bare Si0.5Ge0.5(100), with buckled dimers (p(2×2)), one impact of a neutral 25 eV Ar atom, incident along the normal, on a line that passes 0.80 Å from Ge at the top and 1.81 Å from Ge 1.5 Å below the top, slab at 0 K by DFT (r2SCAN) (remark: not checked against measurements; a longer run might end differently; one trajectory, not a mean) -> energy of the relaxed post-impact slab and all outgoing species at rest, relative to the initial slab plus the isolated projectile 1.39 eV
p(2×2)-reconstructed clean Si(100) with buckled dimers, one impact of a neutral 50 eV Ar atom, incident at 75° from the normal, on a line that passes 0.90 Å from Si at the top and 1.96 Å from Si 0.7 Å below the top, slab at 0 K by PBEsol on r2SCAN geometries (remark: not checked against measurements; one trajectory, not a mean; too near zero to tell its sign) -> energy of the relaxed post-impact slab and all outgoing species at rest, relative to the initial slab plus the isolated projectile -0.13 eV
monoclinic-phase HfO2(-111) without adsorbates, one impact of a neutral 25 eV Cl atom, incident along the normal, on a line that passes 0.80 Å from O 1.2 Å below the top and 1.59 Å from Hf 1.2 Å below the top, slab at 0 K by r2SCAN+rVV10 on r2SCAN geometries (remark: not checked against measurements; one trajectory, not a mean) -> lasting energy change (of the relaxed slab holding the Cl and whatever left it, at rest, over the untouched slab and the free projectile) -0.21 eV
free monolayer of h-BN, one impact of a neutral 75 eV Ar atom, incident along the normal, aimed at a point 0.1 Å from the highest B atom, on a line that passes 0.10 Å from B at the top and 1.38 Å from N at the top, slab at 0 K by DFT (r2SCAN) (remark: not checked against measurements; one trajectory, not a mean) -> energy of the relaxed post-impact slab and all outgoing species at rest, relative to the initial slab plus the isolated projectile 16.28 eV